DFT results

compound & symmetry & system & method & remark & E$_f$ [eV] \\
\hline
Zr$_5$Al$_2$C$_3$ & C2/m & neutral C monovacancy (site 2 of 2), 30-atom supercell, referenced to the pure elements & GGA-PBEsol & - & 3.09 \\
t-HfO$_2$ & - & neutral Hf self-interstitial, 24-site supercell, μ_O at the O-rich limit & MACE-MPA-0 (machine-learned potential) & - & 17.29 \\
Y$_2$TeO$_6$ & R$\bar{3}$ & neutral H at an interstitial site, 36-atom supercell, referenced to the pure elements & GGA-PBEsol & - & 0.53 \\
MgCd$_2$ZnO$_4$ & P3m1 & neutral Cd antisite on the Mg site, 32-atom supercell, referenced to the pure elements & RPBE & doubtful: it includes the strain energy of another functional's geometry & 3.47 \\
Zn$_2$Ga$_3$AlO$_8$ & R$\bar{3}$m & neutral Al antisite on the Ga site, 28-atom supercell, referenced to the pure elements & GGA-PBEsol & - & -2.92 \\
rhombohedral ZnIn$_2$S$_4$ & R3m & neutral In antisite on the Zn site, 28-atom supercell, referenced to the pure elements & rev-vdW-DF2 & - & 0.21 \\
CuAu-ordered GaAlAs$_2$ & P$\bar{4}$m2 & neutral As self-interstitial, 32-atom supercell, referenced to the pure elements & MACE-MPA-0+D3(BJ) (machine-learned potential) & - & 2.89 \\
CdHgTe$_2$ & P1 & neutral Cu at an interstitial site, 24-atom supercell, referenced to the pure elements & PET-MAD-S 1.6 (machine-learned potential) & - & 0.70 \\
NbRu2Al & Fm-3m & neutral Nb-on-Al antisite, 32-atom cell, from the pure elements & GGA-PBEsol & doubtful: it includes the strain energy of another functional's geometry & 1.84 \\
alpha-Ta$_2$C & - & neutral Ta self-interstitial, 27-site supercell, μ_C at the C-rich limit & SCAN & doubtful: it includes the strain energy of another functional's geometry & 10.04 \\
GaAl$_2$As$_2$Sb & P3m1 & neutral Sb antisite on the Ga site, 24-atom supercell, referenced to the pure elements & GGA-PBE & doubtful: it includes the strain energy of another functional's geometry & 2.11 \\
Ga$_6$PSb$_5$ & P1 & neutral Sb monovacancy (site 3 of 5), 24-atom supercell, referenced to the pure elements & PET-MAD-S 1.6 (machine-learned potential) & - & 3.04 \\